Computed values

When MgAu2ZnSn (P3m1) is calculated with DFT-HSE06, the formation energy per atom is -0.31 eV per atom.
We ran HSE12 on Cs2MgGeCl6 (Fm-3m) and found that its calculated smallest direct gap is 4.702 eV and its harmonic average of the effective mass of holes over crystal directions is 1.289 mₑ.